compound & symmetry & system & method & remark & defect formation energy [eV] \\
\hline
In₃As₂Sb & Pmm2, no. 25 & Vac_In× (site 3 of 4), pure-element reservoirs, 24-atom supercell & rev-vdW-DF2 & doubtful: it includes the strain energy of another functional's geometry & 1.9 \\
SrHfZr₂N₄ & R3m, no. 160 & Vac_Hf×, pure-element reservoirs, 32-atom supercell & OFR2 & doubtful: it includes the strain energy of another functional's geometry & 5.2 \\
Be₃Nb & R3̄m, no. 166 & Vac_Be× (site 3 of 3), in the niobium-rich limit, using a cell of 48 atoms & r2SCAN & - & 2.5 \\
Y₆RuI₁₀ & P1̄, no. 2 & Vac_Y× (site 2 of 3), pure-element reservoirs, 34-atom supercell & HSE06 & - & 2.1 \\
Fe₃Pt₂Ni₃ & Pmmm, no. 47 & Fe_Pt×, pure-element reservoirs, 32-atom supercell & r2SCAN & - & 1.0 \\
Ti₂Ni₃Cu & P3̄m1, no. 164 & Vac_Cu×, pure-element reservoirs, 36-atom supercell & vdW-DF2 & doubtful: it includes the strain energy of another functional's geometry & 1.0 \\
ordered Rb₁.₅K₀.₅ZnGe & Pm, no. 6 & Vac_Ge× (site 2 of 2), pure-element reservoirs, 32-atom supercell & r2SCAN+D3(BJ) & doubtful & 2.3 \\
Fe₆Co₂PdNi₃ & P2/m, no. 10 & Ni_Fe× (next to 2 Co, 4 Fe, 5 Ni and 1 Pd), pure-element reservoirs, 24-atom supercell & PBEsol & - & -0.1 \\
FeCo2PtNi4 & Pmmm & neutral Ni-on-Co antisite, 32-atom cell, from the pure elements & r2SCAN+rVV10 & - & 0.0 \\
Rb₂NaAsF₆ & Fm3̄m, no. 225 & Vac_Na×, pure-element reservoirs, 40-atom supercell & MS1 & doubtful: it includes the strain energy of another functional's geometry & 4.3 \\
Mg3Pd & P63cm & neutral Pd-on-Mg antisite (site 4 of 4), 24-atom cell, Pd-rich & MACE-MPA-0 (machine-learned potential) & - & -1.2 \\
Nb₂V₅Mo₅ & C2/m, no. 12 & Va_V× (next to 6 Mo, 4 Nb and 4 V), pure-element reservoirs, 36-atom supercell & r2SCAN+SOC & doubtful: it includes the strain energy of another functional's geometry & 4.0 \\
HfSn₃O₈ & Cm, no. 8 & Vac_O× (site 6 of 8), pure-element reservoirs, 36-atom supercell & PBEsol & - & 3.9 \\
MgLaSi2 & I41/amd & neutral Mg vacancy, 32-atom cell, from the pure elements & PET-MAD-S 1.6 (machine-learned potential) & - & 1.1 \\
Nb₂WSi₃C₆ & P3m1, no. 156 & Vac_Si× (site 1 of 3), pure-element reservoirs, 48-atom supercell & r2SCAN & - & 5.7 \\
Sn₃Ge₃Se₂Te₄ & P1, no. 1 & Seᵢ×, pure-element reservoirs, 24-atom supercell & rVV10 & - & 1.5 \\
HfTaS₂Te₂ & P3m1, no. 156 & Hf_Ta×, pure-element reservoirs, 24-atom supercell & r2SCAN+D3(BJ)-ATM & - & -1.8 \\
anti-K2NiF4-type K₄OBr₂ & - & Vac_O×, pure-element reservoirs, 35-atom supercell & r2SCAN+rVV10 & - & 5.1 \\
Ba₂CuSi₂O₇ & C2/c, no. 15 & Arᵢ×, pure-element reservoirs, 24-atom supercell & optPBE-vdW & doubtful: it includes the strain energy of another functional's geometry & 2.2 \\
LaZn2Al2 & I4/mmm & neutral Al vacancy, 25-atom cell, from the pure elements & r2SCAN & doubtful: it includes the strain energy of another functional's geometry & 1.9 \\
Ca3Pt6PdB2 & C2/m & neutral B vacancy, 36-atom cell, from the pure elements & PET-MAD-S 1.6 (machine-learned potential) & - & 0.9 \\
Pt3NiCuAl7 & Amm2 & neutral Ni-on-Pt antisite (next to 7 Al and 1 Ni), 24-atom cell, from the pure elements & mBEEF & doubtful: it includes the strain energy of another functional's geometry & 1.7 \\
In₆N₅As & Cm, no. 8 & Vac_N× (site 2 of 3), pure-element reservoirs, 36-atom supercell & HSE06 & doubtful: it includes the strain energy of another functional's geometry & 1.0 \\
ordered Mg₀.₄Cd₀.₄Zn₀.₂Te & Cm, no. 8 & Cuᵢ×, pure-element reservoirs, 40-atom supercell & optB88-vdW & doubtful: it includes the strain energy of another functional's geometry & 2.2 \\
vanadium trichloride & P3̄1m, no. 162 & Va_Cl×, in the vanadium-rich limit, using a cell of 24 atoms & rVV10 & - & 0.6 \\
Sr₂Sc₂O₅ & C2/m, no. 12 & Vac_O× (4-fold site), pure-element reservoirs, 36-atom supercell & HSE06 & - & 6.3 \\
Fr₂CuF₆ & Fm3̄m, no. 225 & Oᵢ×, pure-element reservoirs, 36-atom supercell & r2SCAN+rVV10 & doubtful: the cells may differ in a second way, such as a distortion that only some of them made, so their differences needn't come from the stated change & 2.0 \\
Ni6InSb & P-6m2 & neutral Sb-on-Ni antisite (site 1 of 2), 24-atom cell, from the pure elements & MACE-MPA-0 (machine-learned potential) & - & 1.3 \\
BaPt₄Pd₈ & C2/m, no. 12 & Pdᵢ×, pure-element reservoirs, 26-atom supercell & r2SCAN & - & 1.5 \\
BaCoO2 & P3121 & neutral Co vacancy, 36-atom cell, from the pure elements & r2SCAN & doubtful & 0.1 \\
NbRh2Cu & P4/mmm & neutral Cu vacancy, 32-atom cell, from the pure elements & HSE06 & doubtful: it includes the strain energy of another functional's geometry & 1.8 \\
MgTa₄Rh₅ & P4/mmm, no. 123 & Rh_Mg×, pure-element reservoirs, 40-atom supercell & r2SCAN & - & 1.6 \\